First-principles data

We ran MACE-MPA-0 (machine-learned potential) on triclinic Pd4AuIn (No. 2) and found that its average volume per atom is 16.5 Å³ per atom.

When hexagonal ScHf3Zr2 (No. 189) is calculated with hybrid DFT (HSE06), the E_f is -0.02 eV/atom.